Computed values

| crystal | symmetry | method | result |
|---|---|---|---|
| LaLuS2 | R3m | PET-OMat-S (machine-learned potential) | lowest q = 0 optical phonon frequency ν_opt (minus sign if imaginary) 97.47 cm⁻¹ |
| CaYZn4 | Immm | DFT (PBEsol) | electronic DOS in a window of about ±0.2 eV centered on the Fermi energy 0.581 states/eV per atom; Hill-averaged shear modulus G_H 35.83 GPa; aggregate Young's modulus Y (VRH) 90.05 GPa; Poisson's ratio (Voigt–Reuss–Hill average) 0.257; longitudinal acoustic velocity (polycrystalline average) 4.491 km s⁻¹; aggregate shear-wave velocity V_S 2.570 km s⁻¹ |
| ScZrIn6 | P4/mmm | PET-MAD-S 1.6 (machine-learned potential) | ΔH_f -0.4 eV per atom |
| Nb2IrRh | P4/mmm | WC | electronic DOS in a window of about ±0.2 eV centered on the Fermi energy 0.788 states/eV per atom; mean magnitude of the group velocity on the Fermi surface 5.199 10⁵ m/s |